First-principles data

- bare Ru(0001) surface, surface Ru atom (bonded to H and 9 Ru; level with the adsorbate-free surface's top heavy atom; one of 6 alike) beside reacted PH3 (split into P (on Ru) and 3 × H (on Ru)), θ = 0.99 nm⁻²: PBEsol ΔSCF on r2SCAN+rVV10 geometries (remark: its lab check passed, but had no case like this; other products may be lower) binding energy Eb of the ruthenium 3d5/2 level with respect to the Fermi energy after calibration to one experimental line 279.71 eV, Ru 3d5/2 binding energy shift relative to the substrate peak -0.28 eV